SCAN run on Cd6Te5Se (space group Cm) finished: theoretical band gap = 0.8 eV
r2SCAN run on Pb2SbI (space group R-3m) finished: elastic constant C44 = 22.75 GPa, Poisson's ratio νH in the Hill approximation = 0.271, aggregate compressional wave velocity VP = 2.740 km s⁻¹, vt (polycrystal) = 1.536 km s⁻¹, elastic-constant Debye temperature TD = 153.4 K
r2SCAN+SOC run on HfTi2PtAu2Al3 (space group Amm2) finished: average volume per atom = 17 Å³/atom
PBEsol run on ScTeSe (space group Cm) (remark: without LO-TO splitting) finished: highest optical phonon frequency at Γ = 245 cm⁻¹
HISS run on FeIn (space group Cmmm) finished: theoretical band gap = 0.0 eV
PBEsol run on Hf2TaAlC4 (space group Pmmm) finished: average volume per atom = 11 Å³/atom
PET-OMat-S (machine-learned potential) run on Sr3Mn2O8 (space group R-3m) finished: elastic constant C44 = 28.39 GPa, maximum phonon frequency at Γ (simulation cell) = 841.7 cm⁻¹, Poisson's ratio νH in the Hill approximation = 0.319, aggregate compressional wave velocity VP = 5.177 km s⁻¹, vt (polycrystal) = 2.669 km s⁻¹, elastic-constant Debye temperature TD = 367.1 K
PET-OMAD-S (machine-learned potential) run on MgTaCu2 (space group Fm-3m) finished: E_f = 0.1 eV/atom